Calculated properties

## beta-Si3N4 (P63/m), C on N's site next to Ge on Si's site, charge 0, spin 1/2, on the N site with 3 Si at a mean 1.73 Å, about Cs symmetry, nucleus: N with 3 Si at 1.73 Å, 2.88 Å from the atom with the most spin, mean of 2 alike
r²SCAN on HSE06 geometries results
remark: in a test radical the isotropic part was over 25% off the all-electron value
isotropic ¹⁴N hfcc: 2.45 MHz
¹⁴N dipolar HFCC A_dip (A∥ = A_iso + 2A_dip): 0.88 MHz